PBEsol on HSE06 geometries predicts that a Na-on-Al substitution in wurtzite aluminum nitride (P6₃mc, no. 186) (charge 0, spin 1, about Cs symmetry, nucleus: Na with 4 N at 2.15 to 2.21 Å, part of the defect, 2.21 Å from the atom with the most spin) (remark: the isotropic part lacks core polarization) has an isotropic part of the sodium-23 hyperfine tensor of -15.5 MHz and a b(²³Na) [A∥ = a + 2b] of -5.56 MHz. DD-PBE0 on HSE06 geometries predicts that Hf on Si's site next to interstitial Na in alpha-quartz SiO2 (P3221) (charge 0, spin 1/2, about C1 symmetry, nucleus: Na with 6 O at 2.12 to 2.47 Å, part of the defect, 3.2 Å from the atom with the most spin) (remark: this charge is never the stable one; the isotropic part lacks core polarization) has an isotropic part of the sodium-23 hyperfine tensor of 12.6 MHz and a b(²³Na) [A∥ = a + 2b] of 0.56 MHz.